NaRa$_3$SbO$_6$ in C2/c / r2SCAN / ρ$_{calc}$: 7.38 g/cc / energy above the lowest-energy combination of other phases: 149 meV atom⁻¹ / cohesive energy: 4.53 eV atom⁻¹
KGeIO$_6$ in P312 / r2SCAN / ρ$_{calc}$: 4.20 g/cc / energy above the lowest-energy combination of other phases: 6 meV atom⁻¹ / cohesive energy: 3.71 eV atom⁻¹
Zr$_2$Cu$_3$P$_4$ in Pm / r2SCAN / ρ$_{calc}$: 5.52 g/cc / cohesive energy: 4.84 eV atom⁻¹ / electronic DOS g(E$_F$): 0.26 per eV per atom
Sr$_2$Mg(BO$_3$)$_2$ in C2/m / r2SCAN / ρ$_{calc}$: 4.22 g/cc / energy above the lowest-energy combination of other phases: 8 meV atom⁻¹ / cohesive energy: 6.20 eV atom⁻¹
CsTi$_3$Bi$_5$ in P6/mmm / r2SCAN+rVV10 / ρ$_{calc}$: 8.06 g/cc / cohesive energy: 3.53 eV atom⁻¹ / electronic DOS g(E$_F$): 0.514 per eV per atom
CsBaI$_3$ in Cmcm / r2SCAN+rVV10 / ρ$_{calc}$: 4.27 g/cc / cohesive energy: 3.42 eV atom⁻¹; vs lab value: CsBaI3 (phase not stated): density 4.8 g/cm³ (single crystal, Eu-doped)
Y2PI2 in R-3m / rev-vdW-DF2 / ρ$_{calc}$: 5.09 g/cc / energy above the lowest-energy combination of other phases: -98 meV atom⁻¹ / electronic DOS g(E$_F$): 0.29 per eV per atom
Li$_3$BiHS$_4$ in P$\bar{6}$m2 / r2SCAN+rVV10 / ρ$_{calc}$: 3.79 g/cc / cohesive energy: 3.33 eV atom⁻¹
Lu$_2$MgNiCd in Amm2 / r2SCAN / ρ$_{calc}$: 8.34 g/cc / energy above the lowest-energy combination of other phases: 26 meV atom⁻¹ / cohesive energy: 3.51 eV atom⁻¹ / electronic DOS g(E$_F$): 0.51 per eV per atom
Na$_{17}$CaDy$_7$Cl$_{40}$ in P1 / r2SCAN+rVV10 / ρ$_{calc}$: 2.88 g/cc / energy above the lowest-energy combination of other phases: 33 meV atom⁻¹
cubic perovskite CsCaF$_3$ in Pm$\bar{3}$m / r2SCAN / ρ$_{calc}$: 4.14 g/cc / energy above the lowest-energy combination of other phases: -22 meV atom⁻¹ / cohesive energy: 4.82 eV atom⁻¹
cubic CsLiMoO$_4$ / r2SCAN / ρ$_{calc}$: 3.34 g/cc / energy above the lowest-energy combination of other phases: 7 meV atom⁻¹ / cohesive energy: 5.07 eV atom⁻¹
MgCu$_4$Al$_8$ in I4/mmm / r2SCAN / ρ$_{calc}$: 4.28 g/cc / energy above the lowest-energy combination of other phases: 51 meV atom⁻¹ / cohesive energy: 3.69 eV atom⁻¹ / electronic DOS g(E$_F$): 0.23 per eV per atom
ThTe in Fm-3m / r2SCAN / ρ$_{calc}$: 9.46 g/cc / cohesive energy: 5.27 eV atom⁻¹ / electronic DOS g(E$_F$): 0.81 per eV per atom; vs lab value: ThTe (CsCl type, Pm-3m): density 10.61 g/cm³ (X-ray density)
BaAl2 in Fd-3m / r2SCAN / ρ$_{calc}$: 4.13 g/cc / energy above the lowest-energy combination of other phases: 60 meV atom⁻¹ / cohesive energy: 3.31 eV atom⁻¹ / electronic DOS g(E$_F$): 0.52 per eV per atom
Ca$_2$Pb in Pnma / rev-vdW-DF2 / ρ$_{calc}$: 5.04 g/cc / energy above the lowest-energy combination of other phases: -77 meV atom⁻¹ / electronic DOS g(E$_F$): 0.07 per eV per atom
Mo$_2$O$_5$Cl$_2$ in P$\bar{1}$ / r2SCAN+U+rVV10 / ρ$_{calc}$: 3.76 g/cc / energy above the lowest-energy combination of other phases: 38 meV atom⁻¹
C15 YNi$_2$ / r2SCAN / ρ$_{calc}$: 7.59 g/cc / energy above the lowest-energy combination of other phases: 5 meV atom⁻¹ / cohesive energy: 4.84 eV atom⁻¹ / electronic DOS g(E$_F$): 0.39 per eV per atom
Na$_2$SnCl$_6$ in P$\bar{3}$1m / r2SCAN+rVV10 / ρ$_{calc}$: 2.84 g/cc / energy above the lowest-energy combination of other phases: 52 meV atom⁻¹ / cohesive energy: 3.12 eV atom⁻¹
Hf$_3$Nb$_2$B$_6$ in Cmmm / r2SCAN / ρ$_{calc}$: 10.31 g/cc / energy above the lowest-energy combination of other phases: 9 meV atom⁻¹ / cohesive energy: 7.17 eV atom⁻¹ / electronic DOS g(E$_F$): 0.25 per eV per atom
MgScAlO$_4$ in P2/m / r2SCAN+rVV10 / ρ$_{calc}$: 3.57 g/cc / energy above the lowest-energy combination of other phases: 39 meV atom⁻¹ / cohesive energy: 6.47 eV atom⁻¹
NiRuP in P$\bar{6}$2m / r2SCAN / ρ$_{calc}$: 9.07 g/cc / cohesive energy: 5.28 eV atom⁻¹ / electronic DOS g(E$_F$): 0.582 per eV per atom
BaTh3Ir2Pt2 in Pmmn / r2SCAN+rVV10 / ρ$_{calc}$: 13.48 g/cc / energy above the lowest-energy combination of other phases: 19 meV atom⁻¹ / cohesive energy: 7.16 eV atom⁻¹ / electronic DOS g(E$_F$): 0.70 per eV per atom
Zr$_2$Ga$_6$H in Amm2 / r2SCAN / ρ$_{calc}$: 7.12 g/cc / cohesive energy: 3.81 eV atom⁻¹ / electronic DOS g(E$_F$): 0.158 per eV per atom